Calculated properties

[r²SCAN, from the Fermi surface] HfBeSi (Pmmm): mean plasma energy ħω_p = 2.79 eV
[r²SCAN, from the Fermi surface] HfZr2As2Te2 (R-3m): mean plasma energy ħω_p = 3.05 eV
[r²SCAN, from the Fermi surface] NbMnCo2 (Fm-3m): mean plasma energy ħω_p = 3.89 eV
[r²SCAN, from the Fermi surface] Cu5Zn4Al (P-3m1): mean plasma energy ħω_p = 7.32 eV
[r²SCAN, from the Fermi surface] Mg2Re4Si5 (Ibam): mean plasma energy ħω_p = 2.14 eV
[r²SCAN, from the Fermi surface] BaAcH4 (P4/mmm): mean plasma energy ħω_p = 3.35 eV
[r²SCAN, from the Fermi surface] RbPd2P2 (Cmcm): mean plasma energy ħω_p = 3.38 eV
[r²SCAN+rVV10, from the Fermi surface] YZr3S6 (C2/m): mean plasma energy ħω_p = 3.99 eV
[r²SCAN+rVV10, from the Fermi surface] TlSnO3 (Pm-3m): mean plasma energy ħω_p = 3.60 eV
[r²SCAN, from the Fermi surface] MgTa3N4 (P63/mmc): mean plasma energy ħω_p = 3.14 eV
[r²SCAN, from the Fermi surface] ordered AuCd0.75Zn0.25 (Cmmm): mean plasma energy ħω_p = 7.93 eV
[r²SCAN+rVV10, from the Fermi surface] HfBeB (P-6m2): mean plasma energy ħω_p = 6.12 eV
[r²SCAN, from the Fermi surface] Nd2Co3Al9 (Cmcm): mean plasma energy ħω_p = 2.61 eV
[r²SCAN, from the Fermi surface] AgAl4 (R-3m): mean plasma energy ħω_p = 8.30 eV
[r²SCAN+rVV10, from the Fermi surface] TlGeO3 (Pm-3m): mean plasma energy ħω_p = 4.45 eV
[r²SCAN, from the Fermi surface] In3SnO6 (Ia-3): mean plasma energy ħω_p = 3.10 eV